Computed values

## YRhPtSi2(1 0 0) surface in P4/nmm, #129, terminated by YRhPtSi2 over YRhPtSi2
r²SCAN results
vacuum work function: 4.28 eV

## Y3Sc3NiTe2(11-20) surface in P-62m, #189, terminated by Y over 2 Sc
r²SCAN results
vacuum work function: 2.89 eV

## Zr4Co2In4Sn(0 0 1) surface in P2/m, #10, terminated by Sn over ZrIn
r²SCAN results
vacuum work function: 4.58 eV

## Zr3O(11-21) surface in P6_322, #182, terminated by O over 3 Zr
r²SCAN results
vacuum work function: 3.56 eV

## Ba2Mg3In5(1 0 0) surface in P-4m2, #115, terminated by BaMgIn3 over BaMg2In2
r²SCAN results
vacuum work function: 3.53 eV

## Zn2SnGeN4(1 0 1) surface in I-4, #82, terminated by a half-occupied layer of Zn over N and Sn
r²SCAN results
vacuum work function: 4.99 eV

## Sc5NiPd4(0 0 1) surface in P4/mmm, #123, terminated by Sc over Pd, Sc and Ni
r²SCAN results
vacuum work function: 3.66 eV

## Y6Mg5Zn(0 0 1) surface in Cmmm, #65, terminated by 3 Y over Mg2Zn
r²SCAN results
vacuum work function: 3.00 eV